DFT results

At the vdW-DF-cx level, an atomically thin sheet of VTiHfSe<sub>6</sub> [No. 8] (2L) shows a net spin moment of 0.13 μB per atom.
According to DFT (LDA), an AlCo<sub>2</sub>U<sub>2</sub>(1 0 0) slab [No. 127] (slab thickness = 3.5 Å) has a net spin moment of 0.25 μB per atom.
According to DFT (r2SCAN), Al<sub>4</sub>Mn<sub>4</sub>W<sub>3</sub>CrMo<sub>4</sub> [No. 215] (remark: not the ground state; doubtful) has a net spin moment of 0.99 μB per atom.
At the vdW-DF-cx level, a chromium dibromide(0 0 1) slab [No. 136] (slab thickness = 7.5 Å) shows a net spin moment of 1.33 μB per atom.
According to DFT-PBEsol, Mn<sub>2</sub>CrSrF<sub>8</sub> [No. 65] (remark: not the ground state) has a net spin moment of 1.17 μB per atom.
According to DFT (r2SCAN), CoFe<sub>5</sub>Hf<sub>6</sub> [No. 71] has a net spin moment of 0.14 μB per atom.
At the rMS-RPBEl level, Sm<sub>6</sub>O<sub>6</sub>TeS<sub>2</sub> [No. 162] shows a net spin moment of 2.00 μB per atom.
According to DFT (r2SCAN), the (100) surface of BaWFeP2 [I-4m2] (3.8 Å film) has a net spin moment of 0.51 μB per atom.
According to DFT (LDA), BiFe<sub>2</sub>SbO<sub>8</sub> [No. 71] (remark: not the ground state) has a net spin moment of 0.72 μB per atom.
At the hybrid DFT (HSE06) level, a VAgK<sub>2</sub>Cl<sub>6</sub>(10-10) slab [No. 164] (slab thickness = 11.9 Å) shows a net spin moment of 0.20 μB per atom.
According to DFT-PBEsol, a PdMnTe<sub>4</sub>(0 1 0) slab [No. 12] (slab thickness = 4.0 Å) has a net spin moment of 0.49 μB per atom.
According to DFT-PBEsol, a Fe<sub>5</sub>Ge(11-20) slab [No. 164] (slab thickness = 6.0 Å) has a net spin moment of 1.90 μB per atom.
According to DFT (r2SCAN), Ni<sub>3</sub>PtPd [No. 6] has a net spin moment of 0.63 μB per atom.
According to OFR2, InPt<sub>2</sub>Pu<sub>2</sub> [No. 127] (remark: not the ground state) has a net spin moment of 2.02 μB per atom.
According to DFT (r2SCAN), a (101) film of EuRu2As2 (about 8 Å thick) has a net spin moment of 1.45 μB per atom.
At the hybrid DFT (HSE06) level, a MnSnAgTe<sub>3</sub>(0 1 0) slab [No. 11] (slab thickness = 8.1 Å) shows a net spin moment of 0.67 μB per atom.